First-principles data

- trigonal HfAl4C4 in P-3m1, trigonal, temperature: 300, bands: hse06, doping: 20: Boltzmann transport with scattering in proportion to the density of states (r2SCAN's bands fitted to HSE06's, with spin-orbit coupling) thermopower at 300 K for electron doping of 10²⁰ cm⁻³ in the DOS scattering model -98 μV/K, Seebeck coefficient α at 300 K for 10²⁰ cm⁻³ hole doping with relaxation time τ ∝ 1/DOS 176 μV/K